monoclinic Ga₂O₃, Bi_{Ga} defect, 1 × 10²⁰ charge-neutral defects per cm³ on octahedral gallium sites; r2SCAN + T-matrix and Boltzmann transport (remark: this method missed its lab check); average inverse phonon lifetime due to defects at 1.5 THz: 210 ns⁻¹; average inverse phonon lifetime due to defects at 2 THz: 97 ns⁻¹; average inverse phonon lifetime due to defects at 3 THz: 140 ns⁻¹; average inverse phonon lifetime due to defects at 4 THz: 76 ns⁻¹; average inverse phonon lifetime due to defects at 6 THz: 79 ns⁻¹
TaKO₃ (space group Pm-3m), cubic perovskite, uniaxial tensile stress along [110], all other stress components zero; DFT (r2SCAN) (remark: run without spin, though a magnetic state lies lower at the highest stress; past the first instability in r2SCAN); separation of the potassium–oxygen neighbours most extended by the load at 15% applied tensile strain: 3.245 Å; separation of the potassium–oxygen neighbours most extended by the load at 17.5% applied tensile strain: 3.315 Å; separation of the potassium–oxygen neighbours most extended by the load at 20% applied tensile strain: 3.386 Å; separation of the potassium–oxygen neighbours most extended by the load at 22.5% applied tensile strain: 3.457 Å; separation of the potassium–oxygen neighbours most extended by the load at 25% applied tensile strain: 3.527 Å; separation of the potassium–oxygen neighbours most extended by the load at 27.5% applied tensile strain: 3.598 Å
IrAl₃ (space group P6₃/mmc), suspended (0001)-oriented film, 3.1 nm in thickness,, 24 atomic layers, Al termination top and bottom, bulk-truncated d_12 = 1.32 Å to the mixed Al/Ir layer, 300 K, I ∥ [11-20]; PBEsol on rescaled r2SCAN geometries (remark: not checked against measurements); ballistic-limit G/W: 12.6 G₀/nm; conductance per unit cross-section in the ballistic limit: 0.316 ×10¹⁵ S/m²; bulk-normalized ballistic conductance per area: 1.18; conductivity relative to bulk at the same constant relaxation time: 1.23; majority-spin fraction of the ballistic conductance: 58 %
non-crystalline In–Ga–Zn oxide with [In]:[Ga]:[Zn] = 1:4:1, Ga atom (bonded to 4 O; 3.61 Å from the defect) at an O vacancy (charge +2; the missing O was bonded to 1 In and 2 Ga; nearest metals Ga at 2.1 Å, In at 2.1 Å, Ga at 2.6 Å, Ga at 3.0 Å and In at 3.5 Å); DFT (r2SCAN) (remark: not checked against measurements; a learned potential made the glass; without the cell's charged background, about 0.2 eV higher per unit of positive charge; with the core hole its sign may differ); initial-state contribution to the Ga 1s binding energy shift from the average over Ga atoms in the defect-free film: 0.11 eV; initial-state ΔBE(Ga 1s) vs. the same atom without the defect: 0.16 eV
indium zinc oxide (amorphous, 1 In per 5 Zn), O atom (neighbours Zn at 1.98 Å (which has 4 O), Zn at 2.05 Å (4 O), Zn at 2.05 Å (4 O), In at 2.22 Å (5 O); 2.46 Å from the defect) at an O vacancy (charge +2; the missing O was bonded to 1 In and 3 Zn; nearest metals Zn at 2.2 Å, In at 2.3 Å, Zn at 2.3 Å, Zn at 2.5 Å and Zn at 3.3 Å); r2SCAN ΔSCF (remark: not checked against measurements; a learned potential made the glass; without the cell's charged background, about 0.2 eV higher per unit of positive charge); oxygen 1s core-level binding energy minus its mean value in the film without defects: 0.34 eV
surface reaction CHOH* → HCO* + H* over θ-CuAl₂(101) (Al/Cu termination); harmonic transition-state theory on r2SCAN+rVV10//rev-vdW-DF2 (remark: the same calculation in rev-vdW-DF2 missed its lab check on barriers); log10(k_1/s⁻¹), forward step, T = 200 °C: 5.4; log10(k_1/s⁻¹), forward step, T = 300 °C: 6.8; log10(k_1/s⁻¹), forward step, T = 400 °C: 7.7
NiSi₂ (space group Fm-3m), fluorite structure, uniaxial tension along [100], all other stress components relaxed; DFT (r2SCAN); d(Si–Si) (most elongated Si–Si bond, tensile strain ε = 12.5%): 3.028 Å; d(Si–Si) (most elongated Si–Si bond, tensile strain ε = 15%): 3.096 Å; d(Si–Si) (most elongated Si–Si bond, tensile strain ε = 17.5%): 3.163 Å; d(Si–Si) (most elongated Si–Si bond, tensile strain ε = 20%): 3.230 Å; d(Si–Si) (most elongated Si–Si bond, tensile strain ε = 22.5%): 3.297 Å; d(Si–Si) (most elongated Si–Si bond, tensile strain ε = 25%): 3.365 Å
amorphous InGaZnO₄, Ga atom (with a share of the trapped electrons; neighbours O at 1.86, 1.91 and 1.95 Å; nearest metal Ga at 2.54 Å; 1.65 Å from the defect) at an O vacancy holding one H (charge -1; as H on metal; the missing O was bonded to 1 In and 2 Ga; nearest metals Ga at 1.7 Å, Ga at 1.8 Å, In at 2.4 Å, Zn at 2.8 Å and Zn at 3.2 Å); DFT (r2SCAN) (remark: not checked against measurements; a learned potential made the glass; metals trap two of the electrons, and in HSE06 such forms are almost never as stable as charge +1; without the cell's charged background, about 0.2 eV higher per unit of positive charge; with the core hole its sign may differ); initial-state contribution to the Ga 1s binding energy shift from the average over Ga atoms in the defect-free film: -0.28 eV; initial-state ΔBE(Ga 1s) vs. the same atom without the defect: 0.16 eV